DFT results

Cd4Hg4S7Se [Pm] ((001) plane strained biaxially by +0.5%) was studied in RPBE, where its total energy per atom referenced to zero strain equals 0.320 meV/atom and its mean biaxial stress (tension positive) equals 0.369 GPa.
HfO2 [P42/nmc] (+2% biaxial strain in the (110) plane) was studied in WC, where its total energy per atom referenced to zero strain equals 11.91 meV/atom and its mean biaxial stress (tension positive) equals 8.211 GPa.
Within DFT (PBE), LaPd5 [P6/mmm] ((0001) plane strained biaxially by +1.5%) (remark: doubtful) is found to have a total energy per atom referenced to zero strain of 5.304 meV/atom.
FePtNi2 [Pmm2] (+1.5% strain applied along the [100] axis) was studied in SevenNet-l3i5 (machine-learned potential), where its total energy per atom referenced to zero strain equals 1.389 meV/atom and its uniaxial stress σ (positive in tension) equals 2.412 GPa.
LuCu4Al8 [I4/mmm] ((001)-plane biaxial strain: +1%, cell clamped out of plane) was studied in PET-MAD-S 1.6 (machine-learned potential), where its total energy per atom referenced to zero strain equals 2.166 meV/atom and its mean biaxial stress (tension positive) equals 2.315 GPa.
zinc-blende GaAs [F-43m] (+2.25% shear strain between [110] and [001]) was studied in GFN1-xTB (tight binding), where its total energy per atom referenced to zero strain equals 1.367 meV/atom and its shear stress equals 0.824 GPa.
Within PET-OMAD-S (machine-learned potential), rock-salt cesium chloride [Fm-3m] (+1% strain applied along the [110] axis) is found to have a total energy per atom referenced to zero strain of 0.138 meV/atom and a uniaxial stress σ (positive in tension) of 0.116 GPa.
Within MACE-MPA-0+D3(BJ) (machine-learned potential), WMoS4 [P-6m2] ((0001)-plane biaxial strain: +1.5%, cell clamped out of plane) is found to have a total energy per atom referenced to zero strain of 8.344 meV/atom and a mean biaxial stress (tension positive) of 4.791 GPa.
Al2NP [P3m1] ((0001) plane strained biaxially by +2%) was studied in DFT (LDA), where its total energy per atom referenced to zero strain equals 7.985 meV/atom and its mean biaxial stress (tension positive) equals 4.492 GPa.
Within PET-MAD-S 1.6 (machine-learned potential), CdHg2ZnS4 [Cm] (+3% [010]/[100] shear strain) is found to have a total energy per atom referenced to zero strain of 0.913 meV/atom and a shear stress of 0.400 GPa.
Within PBE+D3(BJ), Sb2S3 [Pnma] (-1.5% uniaxial strain along [010]) is found to have a total energy per atom referenced to zero strain of 1.376 meV/atom and a uniaxial stress σ (positive in tension) of -1.258 GPa.
MgCdHgSe3 [P3m1] ((11-20) plane strained biaxially by +0.8%) was studied in MACE-MPA-0 (machine-learned potential), where its total energy per atom referenced to zero strain equals 0.783 meV/atom and its mean biaxial stress (tension positive) equals 0.533 GPa.
Within DFT (PBE), 2H-SiC [P63mc] (-1% uniaxial strain along [0001]) is found to have a total energy per atom referenced to zero strain of 1.767 meV/atom and a uniaxial stress σ (positive in tension) of -5.332 GPa.
Within SevenNet-l3i5 (machine-learned potential), Ag2Cu3Se4 [P-43m] ((001) plane strained biaxially by -0.8%) is found to have a total energy per atom referenced to zero strain of 0.180 meV/atom and a mean biaxial stress (tension positive) of -0.165 GPa.
Within PET-OMat-S (machine-learned potential), Fe6PtPd [P4/mmm] (+1.2% [100]/[001] shear strain) is found to have a total energy per atom referenced to zero strain of 0.402 meV/atom and a shear stress of 0.825 GPa.
Pd2NiGe2Si [P-4m2] ((001) plane strained biaxially by -1.2%) was studied in SevenNet-l3i5 (machine-learned potential), where its total energy per atom referenced to zero strain equals 1.187 meV/atom and its mean biaxial stress (tension positive) equals -1.054 GPa.